Calculated properties

## TiCrAs (Pnma)
r²SCAN results
net magnetization: 0.0 μB/atom

## Sc₄Se₅ (P-1, no. 2)
r2SCAN+rVV10 results
net magnetization: 0.0 μB/atom

## ScMoO3 (R3c)
r2SCAN+U results
net magnetization: 0.0 μB/atom

## TiSnO₂ (P2₁/m, no. 11)
r2SCAN+U+rVV10 results
net magnetization: 0.0 μB/atom

## TaFe2C (I4/mmm)
r²SCAN results
net magnetization: 1.3 μB/atom

## CrB-type WB
r²SCAN results
net magnetization: 0.0 μB/atom

## Mg₃P₂ (P-3m1, no. 164)
r2SCAN+rVV10 results
net magnetization: 0.0 μB/atom

## BaTi2PdAs4 (Cmcm)
r²SCAN results
net magnetization: 0.0 μB/atom

## LaNdMn4GeSi3 (Amm2)
r²SCAN results
remark: 4f moments left out
net magnetization: 0.0 μB/atom

## Hf2O3(CO3) (P321)
r²SCAN results
net magnetization: 0.0 μB/atom

## Ba₂Ca₂Sb₂O (I4/mmm, no. 139)
SCAN results
net magnetization: 0.0 μB/atom

## Co₆Ni₂B (P4/mmm, no. 123)
r²SCAN results
net magnetization: 1.3 μB/atom

## AgGaS₂ (P2/m, no. 10)
r²SCAN results
net magnetization: 0.0 μB/atom

## TiGa₂Sn₂ (Immm, no. 71)
r²SCAN results
net magnetization: 0.0 μB/atom

## Fe₇Al₈ (C222₁, no. 20)
GGA-PBEsol results
net magnetization: 0.8 μB/atom

## Si₂B₂O₇ (C2/m, no. 12)
r²SCAN results
net magnetization: 0.0 μB/atom